Calculated properties

| compound | symmetry | system | functional | remark | result | expt. |
|---|---|---|---|---|---|---|
| Sr2PdAu5Ga2 | P4mm, tetragonal | - | MACE-MPA-0 (machine-learned potential) | - | cell volume per atom 22.8 Å3/atom | - |
| Hf2TiCrC4 | C2/m, monoclinic | (010)-oriented surface, 6.3 Å thick film | PBEsol | - | mean nearest-neighbour distance 1.992 Å; film thickness t from the outermost nuclear positions 4.681 Å; shortest interatomic contact 1.858 Å | - |
| cadmium diarsenide (CdAs2) | P21/c, monoclinic | (100)-oriented surface, 9.6 Å thick film | HSE12s | - | electron affinity χ 3.39 eV | - |
| SbTeSe | C2/m, monoclinic | substitutional lead on the antimony site, 1 in every 12 substituted | r²SCAN | - | a-axis lattice constant 14.39 Å; b-axis length 4.197 Å; lattice parameter c 6.955 Å; ⟨d⟩ from the doped site to its 6 NNs 3.109 Å; relative change in mean atomic volume -0.104 % | - |
| ScTiIrNi | F-43m | - | MACE-MPA-0 (machine-learned potential) | - | longitudinal wave velocity of the polycrystalline aggregate 4.788 km s⁻¹; speed of sound (shear waves, polycrystal) 1.937 km s⁻¹; Debye temperature (elastic) 261.7 K | - |
| AgZnAsO4 | I-4, tetragonal | - | MACE-MPA-0+D3(BJ) (machine-learned potential) | - | G_Hill 17.69 GPa; isotropic Young's modulus in the Voigt–Reuss–Hill (VRH) scheme 47.17 GPa; C11 75.95 GPa; C12 51.10 GPa; C13 36.66 GPa; C33 47.70 GPa | - |
| Co7Al | Fm-3m | - | r²SCAN | - | DOS within ~0.4 eV of EF 0.721 states/eV per atom; spin polarization near the Fermi level -59.21 %; maximum site-projected spin moment 1.911 Bohr magnetons | - |
| LaCrF6 | Fm-3m, cubic | - | HSE12s | - | net magnetic moment μ 0.38 μB per atom | - |
| In2Te | - | (100) thin film, approx. thickness 9 Å, Tl instead of the outermost In | HSE06 | - | DOS within ~0.2 eV of EF 0.330 states/eV per atom | - |
| Ba5Bi2O2 | P4/mmm, tetragonal | substitutional tin on the bismuth site (12-fold site), 1 in every 8 substituted | r²SCAN | doubtful | net spin magnetic moment per cell 0.500 Bohr magnetons; maximum site-projected spin moment 0.247 Bohr magnetons | - |
| 2H-TaSe2 | P63/mmc | Sc substituting for Ta, 1 in 8 | r²SCAN | doubtful: the cells may differ in a second way, such as a distortion that only some of them made, so their differences needn't come from the stated change | DOS within ~0.4 eV of EF 0.438 states/eV per atom | - |
| SrPdTe | P-6m2 | (11-20) surface, 9.2 Å film | HSE06 | - | calculated VBM–CBM gap 1.23 eV | - |
| UGe3 | Pm-3m, cubic | (111)-oriented surface, 9.6 Å thick film | PBEsol | - | DOS within ~0.2 eV of EF 1.401 states/eV per atom | - |
| La2Rh2Au | Cmmm, orthorhombic | - | PBEsol | - | frequency of the lowest Γ-point optical mode (negative values denote imaginary frequencies) 56.60 1/cm | - |
| rock-salt YS | Fm-3m | (001) surface, 13.6 Å film | PBEsol | - | surface formation energy 0.68 J/m^2 | - |
| PdCoNiRhO6 | R3, rhombohedral | - | PET-OMat-S (machine-learned potential) | - | G_Hill 88.15 GPa; isotropic Young's modulus in the Voigt–Reuss–Hill (VRH) scheme 227.4 GPa; C11 303.1 GPa; C12 127.1 GPa; C13 130.7 GPa; C33 245.0 GPa | - |
| ordered Hf0.6Ti0.4SSe | Cm, monoclinic | two-dimensional crystal, 2-layer slab | optB88-vdW | - | electron affinity χ 5.66 eV | - |
| MoNiB2 | P21/m, monoclinic | neutral missing nickel atom, supercell of 32 atoms | PBEsol | - | DOS within ~0.4 eV of EF 0.314 states/eV per atom | - |
| LaVO3 | Pnma | - | EV93 | not the ground state | net magnetic moment μ 0.40 μB per atom | - |
| SrZnGa2Sn | Imm2, orthorhombic | (100)-oriented surface, 8.9 Å thick film | rMS-RPBEl | doubtful: it includes the strain energy of another functional's geometry | surface formation energy 0.55 J/m^2 | - |
| cadmium sulfide (CdS) | R3m, rhombohedral | (11-20)-oriented surface, 4.1 Å thick film | HSE06 | - | calculated VBM–CBM gap 3.19 eV | bulk CdS (phase not stated): band gap = 2.5 eV (macroscopic crystal) |
| BaIn2Ir4Sn4 | I-42m, tetragonal | (100)-oriented surface, 10.6 Å thick film | r²SCAN+D3(BJ) | - | surface formation energy 1.93 J/m^2 | - |
| ordered Mg0.375Cd0.125Zn0.5O | P3m1, trigonal | neutral missing oxygen atom (site 3 of 8), 48-atom simulation cell, with respect to the elemental phases | HSE06 | doubtful: it includes the strain energy of another functional's geometry | defect formation energy 1.75 eV | - |
| ZrTa2N4 | Cmcm, orthorhombic | neutral missing nitrogen atom (next to 2 Ta and 2 Zr), 42-atom simulation cell, with respect to the elemental phases | r²SCAN+SOC | doubtful: it includes the strain energy of another functional's geometry | defect formation energy 3.11 eV | - |